Crystal	Functional	Remark	Activation barrier from the adsorbed reactant [eV]
CCCHO* dissociation to CHCC* + O* at the (111) surface of molybdenum	optB88-vdW//rev-vdW-DF2	the same calculation in rev-vdW-DF2 missed its lab check	0.43
W(CO)6* dissociation into W(CO)5* and CO* on W(110)	RPBE//rev-vdW-DF2	the path may rise further; only an estimate, as no saddle converged; the reactant is unbound in this method, so this means little	1.00